BEEF-vdW gives Li3Rh2Zn4 (P-3m1) a volume of 14.1 Å^3/atom.
r2SCAN+U predicts that tetragonal Sr<sub>3</sub>MnTiO<sub>7</sub> (I4mm) has a largest atom-resolved magnetic moment of 2.57 μB, a μ<sub>0M</sub> of 0.00 T and an energy of the lowest non-ferromagnetic order relative to the ferromagnetic state of -42 meV per magnetic atom.
r2SCAN+rVV10 gives cubic GaZr<sub>3</sub>N<sub>4</sub> (Pm-3m) an incompressibility of 240 GPa.
r2SCAN+rVV10 predicts that cubic CuGa<sub>5</sub>O<sub>8</sub> (F-43m) has a shear modulus of 64 GPa and a modulus of elasticity of 174 GPa.
r²SCAN gives FeCo6 (C2/m) a shear modulus of 110 GPa and a modulus of elasticity of 279 GPa.
RPBE predicts that the tetragonal WZnAl<sub>2</sub> (1 1 2) surface (I4/mmm) (slab: large) has an energy of adsorption of CO (GGA-RPBE) of -2.32 eV.
r²SCAN gives Mn28Ni (I-43m) a shear modulus of 50 GPa and a modulus of elasticity of 123 GPa.
r2SCAN+rVV10 predicts that rhombohedral CsScS<sub>2</sub> (R-3m) has a shear modulus of 33 GPa and a modulus of elasticity of 82 GPa.